Al₂NiFe [Fm3̄m]
functional: r²SCAN
modulus of rigidity (G): 106 GPa
elastic modulus: 256 GPa

Zr₂N₂S [P6₃/mmc]
functional: r²SCAN
modulus of rigidity (G): 77 GPa
elastic modulus: 202 GPa

Ga₂Co₃Zr₃Si [Amm2]
functional: PBE
modulus of rigidity (G): 65 GPa
elastic modulus: 172 GPa

rubidium hexafluorostannate (Rb₂SnF₆) [P3̄m1]
functional: r²SCAN
modulus of rigidity (G): 15 GPa
elastic modulus: 38 GPa

Ga₃Mg₂Lu₃Ca [Amm2]
functional: r²SCAN
modulus of rigidity (G): 43.5 GPa
elastic modulus: 105 GPa

InPdCa [P6̄2m]
functional: r²SCAN
modulus of rigidity (G): 24 GPa
elastic modulus: 65 GPa

V3Rh [Pm-3n]
functional: r²SCAN
modulus of rigidity (G): 115 GPa
elastic modulus: 297 GPa

potassium metavanadate (KVO₃) [Pbcm]
functional: r²SCAN
modulus of rigidity (G): 12 GPa
elastic modulus: 31 GPa